Computed values

Within PBEsol on HSE06 geometries, O on As's site next to Se on As's site in zinc-blende GaAs (space group F-43m) (charge +1, spin 1/2, about Cs symmetry, nucleus: As with 4 Ga at 2.44 to 2.46 Å, 2.46 Å from the atom with the most spin, mean of 2 alike) (remark: this charge is never the stable one) is found to have a C_Q(⁷⁵As) of 30.9 MHz and a net unpaired spin inside the atomic Voronoi polyhedron of 0.075 electrons.